Calculated properties

Compound, System, Theory, Remark, Result
α-cristobalite SiO2(101) with 4.9 single silanols per nm², "band of the O-H stretch of OH bonded to Hf (the highest in wavenumber of 3 such; one mode per cell) at the reacting site before the step Hf-O-H* + GaMe3 → Hf-O-GaMe2* + CH4 (earlier: HfCl4 binds at O-H and loses Cl as HCl, then H2O replaces the grafted group's Cl with OH, releasing HCl (three times)), 1.6 nm² cell", r²SCAN+rVV10, -, average length of the bonds undergoing the stretching vibration 0.954 Å; Cartesian harmonic force constant k coupling the two atoms along their bond 53.3 eV/Å²
clean Si(111)(2×2) with adatoms, "band of the symmetric Si-Cl stretch of Cl bonded to Si (mixed with the Si-Si stretch of SiH bonded to two Cl and Si; one mode per cell) at the reacting site after the step SiH2Cl2(g) → SiHCl2* + H* (at an adatom and the nearest rest atom (bare Si and bare Si)), simulation cell of 1.5 nm²", r²SCAN+rVV10, the product may have lower forms, average length of the bonds undergoing the stretching vibration 2.055 Å; Cartesian harmonic force constant k coupling the two atoms along their bond 14.6 eV/Å²; contribution of the assigned motion to the band 60 %